Calculated properties

[LAK with a full core hole on r2SCAN geometries] a-In–Ga–Zn–O with cation ratio In:Ga:Zn = 1:4:1, O atom (neighbours Ga at 1.97 Å (which has 5 O), Ga at 1.99 Å (6 O), In at 2.16 Å (6 O), In at 2.17 Å (6 O)), defect-free, quenched sample 4, 1 eV broadening, energy scale calibrated to ZnO's measured peak (remark: such values missed their lab check; a learned potential made the glass): onset of the O K-edge absorption (where the cross-section reaches 0.25 Mb) = 532.15 eV, centroid of the O K-edge absorption (over 528 to 548 eV) = 539.13 eV, peak energy of the O K-edge absorption (1st of 5 peaks) = 533.4 eV, peak energy of the O K-edge absorption (2nd of 5 peaks) = 535.4 eV, peak energy of the O K-edge absorption (3rd of 5 peaks) = 537.0 eV, peak energy of the O K-edge absorption (4th of 5 peaks) = 541.7 eV
[r²SCAN] RuTi in Pm-3m, Na migration by the vacancy mechanism, on Ti's site, paired with a vacancy of Ti (remark: not checked against measurements; may not be converged with the cell's size): solute-vacancy binding energy (positive if they attract) = -0.33 eV
[r2SCAN+rVV10] one CO molecule on free-standing monolayer 1H-MoS2 with a vacancy of one Mo and all its six S neighbours, in its physisorption well (remark: the molecule can also react with the sheet): distance of its centre of mass from the sheet's mid-plane = 3.69 Å, lateral distance of its centre of mass from the defect's centre = 0.62 Å, angle between the line from the molecule's O to its C and the normal that points away from the sheet = 146 degrees, Bader charge of the molecule = -0.02 e, shortest distance from the molecule's C to the sheet's S = 3.62 Å, shortest distance from the molecule's C to the sheet's Mo = 4.25 Å
[r²SCAN] HfN in Fm-3m, freestanding (100) thin film (t = 1.35 nm), 6 atomic layers: relaxed interlayer spacing (layers 1 and 2 from the top) = 2.232 Å, relaxed interlayer spacing (layers 2 and 3 from the top) = 2.260 Å, relaxed interlayer spacing (layers 3 and 4 from the top) = 2.248 Å
[LAK on r2SCAN geometries] amorphous indium zinc oxide with an atomic In:Zn ratio of 5:1, O atom (bonded to 4 In; 3.75 Å from the defect) at interstitial H (charge +1; as a hydroxyl; nearest metals In at 2.4 Å, In at 2.6 Å, Zn at 2.8 Å, In at 2.8 Å and In at 2.8 Å) (remark: such values missed their lab check; a learned potential made the glass; the sign means little, as η is near 1): quadrupole coupling C_Q of ¹⁷O = -1.78 MHz
[PBEsol on HSE06 geometries] GaN, substitutional Ca impurity at the Ga site neighboring a substitutional Ge impurity at the Ga site, charge +1, spin 1/2, about C1 symmetry, nucleus: Ga with 4 N at 1.92 to 1.98 Å, 1.98 Å from the atom with the most spin (remark: the isotropic part lacks core polarization): isotropic ⁶⁹Ga hyperfine coupling a = -54.0 MHz, axial ⁶⁹Ga hyperfine coupling b (A∥ = a + 2b) = -2.05 MHz
[ωB97M-V//ωB97X-D3(BJ)] gaseous ZrCl3(hfac), name: trichloro(hexafluoroacetylacetonato)zirconium: change in the cation's energy on relaxing from the neutral's geometry = -0.62 eV, change in the anion's energy on relaxing from the neutral's geometry = -0.66 eV
[r²SCAN] AlAs in F-43m, under a constant hydrostatic pressure of 8 GPa, in shear on (111) along [11-2], other stresses relaxed, stress and strain counted from the hydrostatic state: volume change (at 1.4% shear strain) = 0.0 %, volume change (at 3.5% shear strain) = -0.1 %, volume change (at 7% shear strain) = -0.2 %, volume change (at 10.5% shear strain) = -0.4 %, volume change (at 14% shear strain) = -0.7 %, volume change (at 17.5% shear strain) = -1.1 %
[ωB97M-V/SMD//B3LYP-D4 with 12 explicit outer waters] [Bi(H2PO4)(H2O)7]²⁺ + H2PO4⁻ = [Bi(H2PO4)2(H2O)4]⁺ + 3 H2O (aqueous), ligand, in any protonation state: phosphate (remark: this method missed its lab check; the method's mean absolute error on like measurements is 2.5 log units): log10 of the binding constant at 25 °C = 2.4, standard Gibbs energy of reaction at 25 °C = -13.9 kJ/mol
[r²SCAN] Mo3Si in Pm-3n, He interstitial defect, most stable site, He next to 3 Mo and 2 Si: Bader charge of He = -0.16 e, Bader volume of He = 3.4 Å³
[r2SCAN-D4/SMD//B3LYP-D4] aqueous-phase Si–Si bond scission by water (aided by NH3) in the Si(SiH3)2(OH)-SiH3 cluster model of Si, 3 further explicit waters, etchant at 1 mol/L, direct path with no adduct (remark: this method missed its lab check): Gibbs energy barrier at 25 °C (largest rise from the reactants or any minimum reached first) = 56.6 kJ/mol, log10 of the Eyring rate per bond in s⁻¹ (25 °C, 1 mol/L of etchant) = 2.9
[a mean-field microkinetic model on optB88-vdW//rev-vdW-DF2 (worse than guessing on published processes)] thermal ALD of MoSi2 on Mo/Si-terminated tetragonal MoSi2(110) from Mo((CH3)3CN)2(N(CH3)2)2, then SiCl4, then H2, doses: 10 Pa for 2 s then 100 Pa for 10 s then 100 Pa for 10 s, with 5 s purges (remark: this model missed its lab check; growth from the precursor alone may be false; the model has no sink for the precursor's carbon, so any that stays limits growth; some by-products' volatility is assumed; saturation is unsure, as dense layers rebuild the surface; no growth of MoSi2, with solid Si3N4 favoured; that may be false, as this functional puts deposition too far uphill): net Mo growth per cycle (100 °C) = 0.00 atoms/nm², net Si growth per cycle (100 °C) = 0.00 atoms/nm², net Mo growth per cycle (200 °C) = 0.00 atoms/nm², net Si growth per cycle (200 °C) = 0.00 atoms/nm²
[r²SCAN] amorphous indium zinc oxide with an atomic In:Zn ratio of 1:5, Zn atom (bonded to 4 O; 2.52 Å from the defect) at interstitial H (charge -1; as a hydroxyl; nearest metals Zn at 2.5 Å, Zn at 2.5 Å, Zn at 2.5 Å, Zn at 2.6 Å and Zn at 3.1 Å) (remark: such values missed their lab check; a learned potential made the glass; it may ionize in a larger cell; metals trap two of the electrons, and in HSE06 such forms are almost never as stable as charge +1): quadrupole coupling C_Q of ⁶⁷Zn = -20.0 MHz, field-gradient asymmetry η = 0.80
[rev-vdW-DF2] cleavage of iodine from surface-bound MoI2, with MoI and I both staying adsorbed, on Mo5Si3(110) terminated by silicon (remark: this method puts whole depositions too far uphill): reaction energy (each species adsorbed separately) = 0.60 eV
[r2SCAN+rVV10] 7.5 HBr nm⁻² on initially bare hexagonal La2O3(0001), 1.20 nm² cell (remark: a rebuilt layer, which a real surface needn't reach; from a provisional projection): mean ICOHP of the intact back bonds to La before the modification (surface O bonded to 1 H of the added atoms) = -3.72 eV, mean ICOHP of the intact back bonds to La after the modification (surface O bonded to 1 H of the added atoms) = -2.59 eV
[r2SCAN+rVV10] α-cristobalite SiO2(101) with 4.9 single Si-OH groups per nm², reaction O-GeMe3* + O3 → O-GeMe2(OOOMe)* (oxidant's insertion; following O-H* + GeMe4 → O-GeMe3* + CH4; the grafted Ge is bonded to one O of the surface), 1.63 nm² cell: zero-point correction to the activation barrier (from the adsorbed state) = -0.01 eV, zero-point correction to the transition-state energy (relative to the separated reactants) = 0.01 eV, zero-point correction to the adsorption energy before reaction = 0.02 eV, zero-point correction to the reaction energy (from the separated reactants to the product) = 0.16 eV
[HSE] MgZn3Se4 in P-43m, Cu on Zn's site, an ordered alloy: distance from the Cu atom to its nearest neighbour, Se (charge 0) = 2.43 Å, displacement of the Cu atom from the lattice site (charge 0) = 0.00 Å, distance from the Cu atom to its nearest neighbour, Se (charge -1) = 2.44 Å, displacement of the Cu atom from the lattice site (charge -1) = 0.01 Å
[r2SCAN+rVV10] Mg-doped zinc-blende BeO (33.3% of cations replaced), stress-free, one quasi-random Be32Mg16O48 cell: volume per cation site = 16.57 Å³
[r2SCAN on r2SCAN+rVV10 geometries] hydroxylated wurtzite ZnO(0001) (5.6 bridging OH/nm²), C atom (in C6H15InN; bonded to 2 H and 2 C) of the adsorbed product of the step O-H* + InMe2(dmp) → O-InMe(dmp)* + CH4 (dmp = 3-dimethylaminopropyl), coverage 0.92 per nm² (remark: the slab has an unscreened polarization field; the product may have lower forms): Bader charge of C (ground state) = 0.03 e, Bader charge of C (with the core hole, counting its charge) = -1.09 e, adsorbate's gain of Bader electrons with the core hole (which overstates the charge transfer) = 0.13
[PW6B95-D3(BJ)//ωB97X-D3(BJ)] the reactant complex of the gas-phase protolysis HfI4 + CH3CH2OH → Hf(CH3CH2O)I3 + HI, singlet (remark: not checked against measurements): enthalpy at 298 K relative to the separated reactants = -78.0 kJ/mol
[RPA@PBEsol//r2SCAN+rVV10] initially bare GaAs(110), after adsorbing 26.6 O per nm², reaction H2O(g) → O(surface) + H2(g), 1.35 nm² cell (remark: r2SCAN+rVV10 missed its lab check on metals; a rebuilt layer, which a real surface needn't reach): mean reaction energy (from zero up to this coverage) = 0.05 eV
[LDA + Kubo-Greenwood on PBEsol geometries] Ta in Im-3m, random substitution of tantalum by titanium, 6.0 per 100 lattice sites, atoms at rest, averaged over directions (remark: spin-orbit coupling, which is left out, would probably raise it): residual resistivity = 3.7 μΩ cm, residual resistivity per defect concentration = 0.62 μΩ cm per % of sites
[HSE06 on r2SCAN+rVV10 geometries] tetragonal (P42/nmc) ZrO2 with Y on 12.5% of the cation sites, Ge on 6.25% of the cation sites and compensating vacancies on 3.12% of the O sites, stress-free, one quasi-random Zr26Y4Ge2O62 cell (remark: not checked against measurements; the polar phase is strongly distorted): highest filled level relative to the polar Pca21 phase's (aligned at the anions) = -0.12 eV, lowest empty level relative to the polar Pca21 phase's (aligned at the anions) = 0.15 eV
[r2SCAN ΔSCF on r2SCAN+rVV10 geometries] aminated (001) surface of monoclinic HfO2 with 3.8 bridging NH2 and 3.8 bridging OH groups per nm², C atom (in CHO2; bonded to H and 2 O) of reacted HCOOH (split into CHO2 (on Hf) and H (on N)), coverage 0.95 per nm² (remark: not checked against measurements; the surface is metastable, as it has a lower form; other products may be lower; less sure, as electrons probably drifted into a level that the hole pulls down): core-level C 1s binding-energy shift (relative to C bonded to H and 2 O in gaseous HCOOH) = -2.18 eV, final-state (screening) part of the C 1s shift (relative to C bonded to H and 2 O in gaseous HCOOH) = -2.39 eV